Q: What does a mean-field microkinetic model on optB88-vdW//rev-vdW-DF2 (worse than guessing on published processes) give for nickel thermal ALD on Ni(111), metal precursor NiCl₂, co-reactant 1,3-C6H8 (1,3-cyclohexadiene) (doses: 10 Pa for 2 s then 100 Pa for 10 s, with 5 s purges, chd: 1,3-cyclohexadiene) (remark: this model missed its lab check; growth may be false or begin too cold, as the functionals may put it too far downhill)?
A: The ALD window lower temperature limit, 50–400 °C scan is 200 °C and the upper temperature limit of the ALD window (scanned from 50 to 400 °C) is 200 °C.

Q: What does a mean-field microkinetic model on rev-vdW-DF2 (worse than guessing on published processes) give for thermal atomic layer deposition of Pt on Pt(111) using Pt(CH₃)₂(CO)₂, HI and H₂, pulsed in that order (doses: 10 Pa for 2 s then 100 Pa for 10 s then 100 Pa for 10 s, with 5 s purges) (remark: this model missed its lab check; the model has no sink for the precursor's carbon, so any that stays limits growth; saturation is unsure, as dense layers rebuild the surface; the precursor may go on decomposing, so the real window may end far lower; the film may be impure; by-products leave only because the model's crowding weakens their binding)?
A: The ALD window lower temperature limit, 50–400 °C scan is 200 °C.

Task: estimate the result of a mean-field microkinetic model on rev-vdW-DF2 (worse than guessing on published processes) for thermal ALD of Rh on Rh(111) with a Rh(MeCp)(chd) half-cycle then an O₃ half-cycle (doses: 10 Pa for 2 s then 100 Pa for 10 s, with 5 s purges, chd: 1,3-cyclohexadiene) (remark: this model missed its lab check; the model has no sink for the precursor's carbon, so any that stays limits growth; rests on which adsorbates are assumed to crowd each other; the precursor may go on decomposing, so the real window may end far lower; the film may be impure).
Answer: ALD window lower temperature limit, 50–400 °C scan 175 °C

Task: estimate the result of a mean-field microkinetic model on optB88-vdW//rev-vdW-DF2 (worse than guessing on published processes) for thermal ALD of Ir on Ir(111) from Ir(hfac)(CO)2, then O2, then NH3 (doses: 10 Pa for 2 s then 100 Pa for 10 s then 100 Pa for 10 s, with 5 s purges, hfac: hexafluoroacetylacetonate) (remark: this model missed its lab check; the model has no sink for the precursor's carbon, so any that stays limits growth; near this end, the cycles swing, perhaps falsely, and their mean is taken).
Answer: ALD window lower temperature limit, 50–400 °C scan 275 °C

Task: estimate the result of a mean-field microkinetic model on r2SCAN+rVV10//rev-vdW-DF2 (worse than guessing on published processes) for copper thermal ALD on Cu(111), metal precursor [CuI]3, second reactant O₂, third reactant H₂ (doses: 10 Pa for 2 s then 100 Pa for 10 s then 100 Pa for 10 s, with 5 s purges) (remark: this model missed its lab check; growth may be false or begin too cold, as the functionals may put it too far downhill; saturation is unsure, as dense layers rebuild the surface).
Answer: ALD window lower temperature limit, 50–400 °C scan 200 °C and upper temperature limit of the ALD window (scanned from 50 to 400 °C) 400 °C